Calculated properties

DFT (PBEsol) run on Sc2SeTe2, 2D sheet finished: mean nearest-neighbour distance = 2.810 Å, distance between the outermost atomic planes = 6.633 Å, length of lattice vector a = 3.940 Å, average of the 6 shortest interatomic distances from the Sc site = 2.815 Å